SnTe2 (space group I4/mmm), Sb substituting for Sn, 1 in 10; N12; DOS within ~0.4 eV of EF: 0.553 states/eV per atom
PdNb2S6 (space group C2/m), Br substituting for S (site 2 of 3), 1 in 18; rev-vdW-DF2; DOS within ~0.4 eV of EF: 0.187 states/eV per atom
Al₄Hf₂ZrC₆ (space group R3m), substitutional boron impurity at the carbon site (B_C) (site 2 of 6), substitution level 1/24; r2SCAN; DOS within ~0.4 eV of EF: 0.128 states/eV per atom
ordered Mg₃In₀.₅Al₀.₅ (space group P4/mmm), substitutional silver impurity at the magnesium site (Ag_Mg) (next to 2 Al, 2 In and 8 Mg), with 16.7% silver; WC; DOS within ~0.4 eV of EF: 0.390 states/eV per atom
inverse Heusler Fe₂CoGe, substitutional copper impurity at the iron site (Cu_Fe) (next to 4 Fe and 4 Ge), with 6.25% copper; r2SCAN; DOS within ~0.4 eV of EF: 0.557 states/eV per atom; spin polarization near the Fermi level: -26.93 %; net spin magnetisation per cell: 44.78 μ_B; maximum spin magnetic moment on a single atom: 2.851 μ_B
Zr2NiGe2 (space group C2/m), Pd substituting for Ni, 1 in 6; HSE06; DOS within ~0.4 eV of EF: 0.373 states/eV per atom
Ge₃C₂ (space group Imm2); GFN1-xTB (tight binding); DOS within ~0.4 eV of EF: 0.017 states/eV per atom
TaS₂ (space group R3̄m), substitutional scandium impurity at the tantalum site (Sc_Ta), with 25% scandium; r2SCAN+rVV10; DOS within ~0.4 eV of EF: 0.304 states/eV per atom